Computed values

| compound | symmetry | case | theory | remark | ionization potential [eV] |
|---|---|---|---|---|---|
| CsTaW2N6 | I41/a | (100) surface | DFT-r2SCAN | - | 5.5 |
| WMoS4 | R-3m, rhombohedral | (0001) surface plane | r²SCAN+rVV10 | - | 5.4 |
| CsDySb2TeSe4 | Pnma | (001) surface | r²SCAN+rVV10 | 4f levels left out | 5.2 |
| BeAl3As3Se | Pmn21 | (010) surface | DFT-r2SCAN | - | 5.5 |
| CsTlZnSiTe4 | C2/c, monoclinic | (001) surface plane | DFT-r2SCAN | - | 4.6 |
| LiGaSi2As4 | I-42m, tetragonal | (100) surface plane | DFT-r2SCAN | - | 4.7 |
| Cs8Ta6O19 | I4/m | (101) surface | DFT-r2SCAN | - | 4.1 |
| DyScS3 | Pnma, orthorhombic | (121) surface plane | DFT-r2SCAN | 4f levels left out | 6.2 |